Computed values

amorphous multicomponent oxide with In, Ga and Zn cations in a mole ratio of 2:1:3, O atom (of a hydroxyl; neighbours Zn at 2.01 Å (which has 4 O), Zn at 2.05 Å (4 O), In at 2.42 Å (5 O); H at 0.997 Å; 1.0 Å from the defect) at an O vacancy holding two H (charge +2; as one H on metal and a hydroxyl; the missing O was bonded to 2 In and 2 Zn; nearest metals In at 2.1 Å, In at 2.2 Å, Zn at 2.6 Å, Zn at 3.1 Å and Zn at 3.2 Å) / LAK ΔSCF on r2SCAN geometries (remark: a learned potential made the glass; without the cell's charged background, about 0.2 eV higher per unit of positive charge) / O 1s core-level binding energy shift relative to the O average in the defect-free film 1.81 eV